First-principles data

Within HSE06 hybrid DFT, a neutral N-site vacancy (V_N) (next to 1 Hf and 5 Ti) in Ti3HfCN3 in Amm2, #38 (supercell of 32 atoms) is found to have a density of states within about 0.4 eV of the Fermi energy of 0.297 states/eV per atom.